{"compound": "low-density a-InGaZnO₄ (ρ = 5.24 g/cm³)", "system": "O atom (bonded to 2 In, 1 Ga and 1 Zn; 2.84 Å from the defect) at an O vacancy holding two H (charge 0; as two H on metals; the missing O was bonded to 2 Ga and 1 Zn; nearest metals Ga at 1.9 Å, Zn at 2.1 Å, Ga at 2.2 Å, In at 3.4 Å and Ga at 3.7 Å)", "method": "r2SCAN", "remark": "not checked against measurements; a learned potential made the glass; with the core hole its sign may differ", "initial-state O 1s binding-energy shift (relative to its element's mean in the defect-free film) [eV]": 0.05, "initial-state O 1s binding-energy shift (relative to the same atom without the defect) [eV]": 0.04}